amorphous InGaZnO4 of low density (5.53 g/cm³), O atom (bonded to 1 Ga and 2 Zn at 1.86 to 1.98 Å), defect-free, quenched sample 5 by r2SCAN with semicore states (remark: such values missed their lab check; a learned potential made the glass) -> nuclear quadrupole coupling constant C_Q of ¹⁷O 4.91 MHz